Calculated properties

Crystal; Symmetry; System; Functional; Remark; Result
LiNbO3-type TiZnO₃; R3c; -; DFT (PBEsol); -; "VRH shear modulus G 74.17 GPa; VRH Young's modulus 197.1 GPa; C11 328.9 GPa; C12 169.8 GPa; C13 124.3 GPa"
Cr₃Ti₂Zr₂N₇; R3m; -; optPBE-vdW; -; theoretical band gap Eg 0.0 eV
RuW₂Ta₃; Cmmm; -; BEEF-vdW; -; N(E) within ~0.4 eV of EF 0.503 states/eV per atom
Sc₄CaSrO₈; Amm2; -; r2SCAN meta-GGA; doubtful; mh* (harmonic average over directions) 1.402 m_0
Zn₅MgSe₂Te₄; P3m1; ε_biax = -2.4% in the (0001) plane; DFT (PBEsol); -; "mh* (harmonic average over directions) 0.285 m_0; energy difference ΔE with respect to the unstrained lattice 10.40 meV per atom; mean in-plane stress (negative in compression) -2.598 GPa"
PbAuY; P6₃/mmc; -; r2SCAN meta-GGA; -; "density 11.07 g/cm³; mean distance to the closest neighbouring atom 2.952 Å; lattice parameter a 4.782 Å; unit cell dimension c 7.467 Å; average Au-site bond length (3 nearest neighbors) 2.761 Å"
RhCoCuF₆; P312; -; r2SCAN meta-GGA; doubtful: the run may have ended in a false, metastable or unconverged electronic or spin state; theoretical band gap Eg 0.0 eV
Ta2Mn3Al; Cmmm; +2.4% biaxial strain in the (001) plane, other dimensions held; MACE-MPA-0 (machine-learned potential); -; "energy difference ΔE with respect to the unstrained lattice 22.03 meV per atom; mean in-plane stress (negative in compression) 9.944 GPa"
C₄H₂₀B₄Cl₂N₂O₆; P1̄; +2.4% axial strain along [010] at fixed cross-section; GW (G0W0 from r2SCAN); -; theoretical band gap Eg 7.2 eV
Al₄Ir₂Fe; I4/mmm; -; r2SCAN meta-GGA; -; "C33 345.9 GPa; C44 119.1 GPa; ν_VRH 0.255; vL (polycrystal) 6.125 km/s; transverse acoustic velocity vT in polycrystalline form 3.511 km/s; Debye temperature derived from elastic moduli 478.4 K"
CrSn2; P6222; -0.75% biaxial strain in the (0001) plane; optB88-vdW; -; total magnetic moment per atom 0.8 Bohr magnetons per atom
ZnHg₂Se₂Te; I4̄m2; -; Stillinger-Weber (force field); -; volume 28 Å³/atom
beta-GaSe; P63/mmc; +2% uniaxial strain along [11-20], other dimensions held; MACE-MPA-0+D3(BJ) (machine-learned potential); -; "energy difference ΔE with respect to the unstrained lattice 2.700 meV per atom; σ_uniaxial (tensile > 0) 1.701 GPa"
C₂H₁₂B₂N₂; P2₁/c; -; r2SCAN+D3(BJ); doubtful; unit cell dimension c 9.644 Å
ScGeSbSe4; R3m; +1.6% biaxial strain in the (0001) plane; DFT-LDA; -; "N(E) within ~0.2 eV of EF 0.072 states/eV per atom; energy difference ΔE with respect to the unstrained lattice 3.538 meV per atom; mean in-plane stress (negative in compression) 1.580 GPa"
Rb₂Se₅; C2/m; -; HSE06 hybrid DFT; -; electron band mass 0.73 m_0